Simulation summary

[PBEsol ΔSCF on r2SCAN+rVV10 geometries] monoclinic ZrO2(-111) hydroxylated to 4.5 bridged OH groups/nm², surface Zr atom (bonded to 6 O, and to N of the adsorbate; 1.5 Å below the adsorbate-free surface's top heavy atom; one of 2 alike) beside the adsorbed product of the step O-H* + Ti(NMe2)4 → O-Ti(NMe2)3* + HNMe2, surface coverage 0.75 nm⁻² (remark: its lab check passed, but had no case like this; the product may have lower forms; less sure for a transition metal in a compound): ΔBE(Zr 3d5/2) vs. the substrate peak = -0.11 eV